Simulation summary

near-interface V_O, SiO2 on the polar faces of Al0.25Ga0.75N, 1.4 Å into the amorphous SiO2 from interface 2, the N face, (000-1), of Al0.25Ga0.75N against SiO2, at a site bonded to 2 Si | TASK (remark: one site in one model; a metastable level in HSE06; the same calculation in HSE06 missed its lab check) | transition level above valence band of Al0.25Ga0.75N (+1/0) 1.02 eV